{"compound": "α-cristobalite SiO2(101) slab with single (Q3) silanols at a coverage of 4.9 nm⁻²", "system": "O atom (in C2H7OSi; bonded to H and Si; accepting an H bond from O, donating an H bond to O) of the adsorbed product of the step O-SiMe2(NMe2)* + H2O → O-SiMe2(OH)* + HNMe2 (earlier: SiMe2(NMe2)2 binds at O-H and loses NMe2 as HNMe2), adsorbed at an areal density of 0.61/nm²", "method": "r²SCAN ΔSCF on r²SCAN+rVV10 geometries", "remark": "its lab check passed, but had no case like this; the product may have lower forms", "BE(O 1s) relative to E_vac of the surface prior to adsorption (single-line experimental calibration) [eV]": 538.06, "O 1s CLS relative to the substrate component [eV]": 0.09, "initial-state contribution to the O 1s core-level shift relative to the substrate peak [eV]": -0.25, "relaxation contribution to the O 1s chemical shift with respect to the substrate peak [eV]": 0.34}